Calculated properties

compound & symmetry & system & functional & result \\
\hline
Cu1 O2 Sn1 & P4mm & 2D slab, 1 layer & optB86b-vdW+U & work function 5.56 eV \\
TlBiCl4 & Cmmm & (010) surface, 10.1 Å film & PET-MAD-S 1.6 (machine-learned potential) & surface energy 0.04 J/m2 \\